DFT results

At the r2SCAN+rVV10 level, triclinic Si$_2$C$_2$H$_3$Cl$_5$ (P-1, No. 2) shows an electron effective mass m* of 1.10 m_e.

At the r²SCAN level, rhombohedral AsNa$_4$S$_8$Sc$_3$ (R-3m, No. 166) shows a valence-band hole effective mass within the ab plane of 0.86 m_e and a hole effective mass along c of 5.8 m_e.

At the r2SCAN+rVV10 level, monoclinic As$_2$SbSn$_6$Te$_3$ (C2/m, No. 12) shows an occupied Sb 5p band centre relative to E$_F$ of -3.04 eV, a per-atom electron population of the occupied As(4s) states of 1.7, an occupied As 4s band centre relative to E$_F$ of -10.80 eV, a per-atom electron population of the occupied As(4p) states of 3.6, an occupied As 4p band centre relative to E$_F$ of -3.18 eV and a per-atom electron population of the occupied Te(5s) states of 1.8.

At the r²SCAN level, monoclinic La$_2$P$_4$YZr (P2/m, No. 10) shows a per-atom electron population of the occupied La(5d) states of 2.1, a per-atom electron population of the occupied La(4f) states of 0.2, an occupied La 4f band centre relative to E$_F$ of -2.08 eV, a per-atom electron population of the occupied Y(4d) states of 2.0, a per-atom electron population of the occupied Zr(4d) states of 2.7 and a per-atom electron population of the occupied P(3p) states of 3.9.

At the r²SCAN level, monoclinic Ga$_2$O$_{18}$Se$_6$Zn$_3$ (P2$_1$/c, No. 14) shows a per-atom electron population of the occupied Se(4p) states of 2.1, a normalized first moment of the occupied Se 4p projected density of states about the VBM of -4.89 eV, a per-atom electron population of the occupied O(2p) states of 4.9 and a normalized first moment of the occupied O 2p projected density of states about the VBM of -2.93 eV.

According to r²SCAN, orthorhombic InPt$_4$Ti (Cmcm, No. 63) has a minimum Ti–Pt interatomic distance of 2.70 Å, a minimum Pt–In interatomic distance of 2.72 Å and a Pt–Pt nearest-neighbor distance of 2.72 Å.

At the r²SCAN level, tetragonal Ca$_2$Ge$_4$Pd$_3$Pt (P-4m2, No. 115) shows a per-atom electron population of the occupied Ge(4p) states of 3.0 and an occupied Ge 4p band centre relative to E$_F$ of -3.43 eV.

According to r²SCAN, hexagonal Ge$_3$La$_5$Ni (P6$_3$/mcm, No. 193) has a CIE L* of 76, a CIE a* of -2, a CIE b* of 0.00 and a chroma C* of 2.

According to r²SCAN, Ti6In2N (I4/mmm) has a per-atom electron population of the occupied N(2p) states of 4.2 and an occupied N 2p band centre relative to E$_F$ of -5.10 eV.

At the r2SCAN+rVV10 level, monoclinic La$_3$NSe$_2$ (C2/c, No. 15) shows a main component V$_{zz}$ of the EFG tensor at N of 3.18 ×10²¹ V/m², an asymmetry parameter of the electric field gradient at N of 0.08, an absolute value of the nuclear quadrupole coupling constant of nitrogen of 1.57 MHz, a highest-frequency N NQR line of 1.21 MHz, a main component V$_{zz}$ of the EFG tensor at Se of 1.50 ×10²¹ V/m² and an asymmetry parameter of the electric field gradient at Se of 0.53.

According to r²SCAN, cubic CrMo$_3$ (Fm-3m, No. 225) has a cell volume per atom of 15 Å3/atom.

At the r2SCAN+rVV10 level, tetragonal AgI$_2$Rb$_3$ (I4/mmm, No. 139) shows a heat of formation of -1.0 eV per atom.